WAs2 (space group C2/m), -1.5% uniaxial strain along [100]
functional: PET-OMat-S (machine-learned potential)
volume per atom: 17.3 Å^3/atom

ScAu2 (space group I4/mmm, #139)
functional: LAK
volume per atom: 19.4 Å^3/atom

AgInI2 (space group I4/mcm, #140), +1% equibiaxial strain in (110)
functional: GGA-PBEsol
volume per atom: 31.6 Å^3/atom

BiSb (space group R3m, #160), +4.5% equibiaxial strain in (11-20)
functional: PBE+D3(BJ)
volume per atom: 35.1 Å^3/atom